Simulation summary

orthorhombic Sc2Ru5B4 (space group Pbam, No. 55) was studied in r2SCAN meta-GGA, where its enthalpy of formation equals -0.68 eV per atom.
rhombohedral CdInAsS (space group R3m, No. 160) was studied in HSE06+D3, where its enthalpy of formation equals -0.49 eV per atom.
tetragonal NiRhTeO6 (space group P4_2nm, No. 102) was studied in r2SCAN meta-GGA, where its enthalpy of formation equals -1.06 eV per atom.
Within HSE06 hybrid DFT, KCuTe (space group P63/mmc) is found to have an enthalpy of formation of -0.76 eV per atom.
orthorhombic Nb4V2Si5 (space group Ibam, No. 72) was studied in r2SCAN meta-GGA, where its enthalpy of formation equals -0.68 eV per atom.
Within r2SCAN meta-GGA, tetragonal Ta3Si4 (space group I4/mmm, No. 139) is found to have an enthalpy of formation of -0.33 eV per atom.
Within rev-vdW-DF2, Ca4Se3 (space group R-3m) is found to have an enthalpy of formation of -1.76 eV per atom.
monoclinic K2ZrTe3 (space group P2_1/c, No. 14) was studied in r2SCAN+rVV10, where its enthalpy of formation equals -1.21 eV per atom.
tetragonal Al2TeSe2 (space group I4_1md, No. 109) was studied in rev-vdW-DF2, where its enthalpy of formation equals -0.73 eV per atom.
rhombohedral sodium metaniobate (space group R3c, No. 161) was studied in r2SCANh, where its enthalpy of formation equals -2.75 eV per atom. In the lab, NaNbO3 (Pbcm) shows a formation enthalpy of -1315.9 kJ/mol (298 K).
CaGaSn (space group P63/mmc) was studied in r2SCAN meta-GGA, where its enthalpy of formation equals -0.59 eV per atom.
rhombohedral RbTbTe2 (space group R-3m, No. 166) was studied in r2SCAN meta-GGA, where its enthalpy of formation equals -1.66 eV per atom.